formula & space group & system & functional & remark & result \\
\hline
monoclinic Cu$_5$GaO$_{23}$RuV$_6$ & P2$_1$, monoclinic & - & r2SCAN+U+rVV10 & - & ΔH$_f$ -1.67 eV/atom \\
monoclinic GaLuO$_4$Zn & P2$_1$/c, monoclinic & - & HSE & - & net spin moment 0.00 Bohr magnetons per atom \\
orthorhombic Er$_3$Ge$_2$Ru$_2$Si & Cmcm, orthorhombic & - & r²SCAN & - & ΔH$_f$ -0.85 eV/atom \\
Mg2Cr8Ir4Pd9Ag & Pm & - & r²SCAN & - & net spin moment 0.00 Bohr magnetons per atom \\
trigonal Cr$_2$O$_9$Ti$_2$V$_2$ & P$\bar{3}$c1, trigonal & - & HSE & - & calculated direct gap E$_g$^dir 1.45 eV; D$_{calc}$ 4.94 g/cm^3; energy relative to the most stable decomposition products 35 meV atom⁻¹ \\
tetragonal Br$_4$Cs$_2$Mg & I4/mmm, tetragonal & - & r²SCAN & - & G 7 GPa; elastic modulus (E) 19 GPa \\
orthorhombic Au$_2$IrPd$_6$Zn$_9$ & Cmmm, orthorhombic & (331)-oriented surface & the study of adsorption in HSE06+D4 (starting from r2SCAN's structures) & - & ΔE_H* (HSE06+D4) -0.96 eV; ΔE_S* (HSE06+D4) -1.50 eV; HSE06+D4 adsorption energy difference (H minus S) 0.54 eV \\
triclinic Ba$_{24}$Hf$_5$HgO$_{36}$ & P$\bar{1}$, triclinic & (10$\bar{1}$)-oriented surface & r²SCAN & may be polar & γ$_{surf}$ 0.75 J/m2 \\
monoclinic Bi$_5$Er$_8$Pb$_3$Te$_{24}$ & Cm, monoclinic & - & r2SCAN+rVV10 & - & mean atomic volume 34.2 A^3/atom \\
monoclinic hafnium germanate (HfGeO$_4$) & P2$_1$/c, monoclinic & (010)-oriented surface & r²SCAN & - & γ$_{surf}$ 0.27 J/m2 \\
Nd2Hf2O7 & Fd-3m & (331) surface, another cut & r²SCAN & - & γ$_{surf}$ 1.44 J/m2 \\
monoclinic uranyl selenite (UO$_2$(SeO$_3$)) & P2$_1$/m, monoclinic & - & r2SCAN+D4 & - & calculated E$_{gap}$ 2.34 eV \\